Calculated properties

Calculations on the reaction MoO2I2(g) + 2 SiH4(g) → Mo(s) + 2 SiO(g) + 4 H2(g) + 2 I(g) with CCSD(T) with measured sublimation enthalpies yield a 298 K reaction enthalpy of 4.22 eV.

Calculations on the reaction Ru(C2H5)Cp(CO)2(g) + 2 H2(g) → Ru(s) + 7/2 C2H4(g) + 2 CO(g) with ωB97M-V with measured sublimation enthalpies (remark: this method missed its lab check) yield a 298 K reaction enthalpy of 1.38 eV.

With ωB97M-V with measured sublimation enthalpies, we obtain for the reaction 1/2 [RhCl(PF3)2]2(g) + 1/6 SiH4(g) → Rh(s) + 2 PF3(g) + 1/6 SiCl2(g) + 2/3 HCl(g) (remark: this method missed its lab check) a 298 K reaction enthalpy of 0.54 eV.